DFT results

compound  space group  case  functional  remark  result  lab value
crystal of BAs with beryllium doping of 10^18.5 per cm³, thermally annealed at 600 °C following 900 °C growth at anion share 0 under hydrogen at 10^−1 bar  -  -  VASP (PBEsol)  -  log10 of the holes per cm³ 18.42; supersaturation -0.547 eV  -
Ta6CN2 (2-1-12)  P-31m  -  r2SCAN  -  work function 3.9 eV  -
PbLu3V4O16  I-4  gap: HSE06, wavelength: 589, thickness: 500  r2SCAN with independent particles and HSE06's gap  -  spread of the onset of absorption between polarisations 0.00 eV; absorption coefficient at 589 nm 0.00 per μm; limiting solar efficiency of a film 500 nm thick 8.6 %; electronic permittivity by independent particles 4.90  -
Sb in Ge(001) under −1.5% strain exposed to As at Δμ_As = −0.36 eV  -  -  Ours   (LDA)  -  surface energy 0.746 J/m²; clearing potential -0.674 eV; distance to a phase boundary 0.31 eV; segregation energy -1.39 eV  -
Si: silicon with 1 C, 2 O and 2 H added, structure 321179  -  -  Ours   (PBEsol)  -  energy from the start -6.89 eV  -
Pd(100)|MgO|NiO at +2% strain  -  -  Ours   (r2SCAN)  -  work function 4.08 eV; ordering energy 113 meV; film's stress -3.71 N/m; work of separation 0.986 J/m²  -
Ni2Th3N5  Immm  -  r2SCAN  -  volume 14 Å³ per atom  -
BaSr3Al8  P4mm  H interstitial (H(i))  r2SCAN  -  binding energy of one added H atom 0.40 eV; volume that one added H atom takes up 1.8 Å³; change of the cell's net moment with one H atom added 0.00 μB  -
SrMgS2  R-3m  -  HSE06  -  calculated band gap 3.6 eV  -
MgPtIn  P-62m  -  r2SCAN  -  volume 19 Å³ per atom  -
rock-salt TiC  Fm-3m  -  PBE  -  density 4.89 g/cm³; cohesive energy 7.40 eV/atom; states at Fermi level 0.14 per eV per atom  density = 4.9 g/cm³ (whisker), cohesive energy = 7.15 eV per atom (NaCl type)
Na2BaSrAs2  P4/nmm  -  HSE06  -  calculated band gap 1.0 eV  -
Sc2CI2  R-3m  -  r2SCAN+rVV10  -  net magnetic moment 0.0 μB per atom  -
LaTi3SnSb3  Fmmm  -  r2SCAN  -  volume 23 Å³ per atom  -
Ba2OsH6  Fm-3m  -  r2SCAN  -  volume 15 Å³ per atom  -
LaNiBi  P4/nmm  -  r2SCAN+rVV10  -  volume 25 Å³ per atom  -
Ca2Ir (101)  I4/mcm  -  PBE  -  surface energy 0.7 J/m²  -
CaYbNi4  F-43m  -  r2SCAN+rVV10  -  largest atomic moment 0.27 μB; magnetisation 0.14 T; size of the spin polarisation at Fermi level 41 %; lead of parallel spins over the best other order 4 meV per magnetic atom  -
Hf2PdH2 (103)  I4/mmm  -  r2SCAN  -  work function 4.0 eV  -
Tl recoil in InAs under −2% strain  -  -  PBEsol with the dimer method  -  barrier against return 0.457 eV  -
BaScSn  I4/mmm  -  r2SCAN+rVV10  -  density 4.91 g/cm³; energy above competing phases 50 meV/atom; cohesive energy 4.00 eV/atom; states at Fermi level 0.10 per eV per atom  -
ZnTe (dopant: Na, doping density: 10^19.4/cm³, growth: 300 °C at anion share 1)  -  -  Ours   (r2SCAN)  in holes, at the solubility limit  log10 of the doping limit per cm³ 16.88  -
beta-Mg2V2O7  -  -  r2SCAN  -  net magnetic moment 0.0 μB per atom  -
NiPdO4  P2/c  start: r²SCAN  G0W0 from r2SCAN  -  least direct gap by G0W0 from r2SCAN 1.86 eV; excess of the least direct gap over the band gap by G0W0 from r2SCAN 0.11 eV  -
K2Na5O2Br3  I4/mmm  -  PBEsol  -  density 2.87 g/cm³  -
threefold vacancy in polar HfO2 at Δμ(O) = −2 eV  -  -  Ours   (r2SCAN, Freysoldt)  Fermi level 2 eV below the conduction edge  formation energy 4.43 eV  -
SnS (dopant: Na, doping density: 10^18.46/cm³, growth: 250 °C at anion share 1)  -  -  Ours   (r2SCAN)  in holes, at the solubility limit  log10 of the doping limit per cm³ 19.96  -
AgCoS2  R3m  -  r2SCAN+rVV10  -  formation energy -0.4 eV per atom  -
LaRuIn  P-62m  -  r2SCAN  -  density 8.57 g/cm³; energy above competing phases 100 meV/atom; cohesive energy 4.59 eV/atom; states at Fermi level 0.73 per eV per atom  -
SiH2Me(NMe2), 300 °C  -  -  B3LYP-D3(BJ) energies with OrbMol vibrations in transition-state theory and a hole-coating simulation  -  log10 of the slower surface's coated share -6.12  -
TlSnI3  Cmcm  -  r2SCAN+rVV10  -  formation energy -0.6 eV per atom  -
HfSe3  P21/m  -  vdW-DF-cx  -  formation energy -1.0 eV per atom  -